DFT results

isolated neutral H–W atom pair, putative electronic ground state / scalar-relativistic r²SCAN / energy gap between the two lowest electronic configurations found at 0.6 Å 0.30 eV / energy gap between the two lowest electronic configurations found at 0.7 Å 0.29 eV / energy gap between the two lowest electronic configurations found at 0.8 Å 0.37 eV / energy gap between the two lowest electronic configurations found at 0.9 Å 0.48 eV / energy gap between the two lowest electronic configurations found at 1 Å 0.60 eV / energy gap between the two lowest electronic configurations found at 1.1 Å 0.72 eV
amorphous InGaZnO₄ cooled from the melt at 3 K/ps, O atom (bonded to 1 In and 2 Ga at 1.83 to 2.14 Å), pristine, quenched model 4 / LAK on r²SCAN geometries (remark: such values missed their lab check; a learned potential made the glass) / ¹⁷O quadrupolar coupling constant C_Q 5.80 MHz
beta-TiCu₄, crystal structure from r2SCAN, cell edges b, a, c in order of increasing length / HSE06 + Boltzmann transport with a constant mean free path (remark: not checked against measurements) / relative resistivity change in a transverse magnetic field (orbital effect, averaged over three axes, B times mean free path of 100 T nm) 1.7 % / relative resistivity change in a transverse magnetic field (orbital effect, averaged over three axes, B times mean free path of 1000 T nm) 45 % / longitudinal Lorentz-force magnetoresistance Δρ/ρ_0 (three-axis mean, B × mean free path = 100 T nm) 0.93 % / longitudinal Lorentz-force magnetoresistance Δρ/ρ_0 (three-axis mean, B × mean free path = 1000 T nm) 18 %
clean AlN(10-10), reaction NH3(g) → NH2* + H* (dissociative adsorption; NH2 goes to the Al atom and H to the N atom) at two bonded surface atoms (bare Al and bare N), 1.23 nm² cell / r²SCAN+rVV10 / Bader atomic charge Q(Al) of the reacting atom in the transition-state structure 2.51 e / Bader atomic charge Q(H) of the reacting atom in the transition-state structure 0.48 e
elementary step NH₃* + F* ⟶ NH₂* + HF* on F-precovered Mo(321) at 7.2 F per nm², A = 1.11 nm² / optB88-vdW//rev-vdW-DF2 (remark: the same calculation in rev-vdW-DF2 missed its lab check on clean surfaces' barriers; an adsorbed state may be short-lived) / reverse E_a relative to isolated adsorbed products 0.39 eV
SiH(NMe2)3 adsorbed on α-cristobalite SiO2(101) with 4.9 Si-CH3 per nm², coverage 0.61 per nm², intact / r²SCAN+rVV10 / Bader charge on the adsorbate (net, positive for electron loss) 0.02 e / vacuum-level change caused by the adsorbate -0.16 eV
CHF₃(ads) on TiN(111) with oxygen termination (1 ML, next nitrogen sites) and an H:O ratio of 1:3 in the terminating layer, H being bound to O, adsorbed without dissociation, 1.08/nm² / rev-vdW-DF2 (remark: not checked against measurements; an idealized termination) / adsorption energy E_ads (negative = exothermic) -0.34 eV
zinc-blende GeSi, P-on-Si substitution, ordered approximant, net defect charge +1 e, 1×10²⁶ defects/m³, e-ph scattering omitted / HSE06 (partly with r²SCAN force constants) + T-matrix and Boltzmann transport (remark: the same calculation in r2SCAN missed its lab check on dopants that give free carriers; the real, disordered material conducts heat much less well) / k_L (T = 300 K, boundary scattering length 20 nm) 10.2 W/mK / k_L (T = 300 K, boundary scattering length 100 nm) 27.8 W/mK / k_L (T = 300 K, boundary scattering length 1000 nm) 67.2 W/mK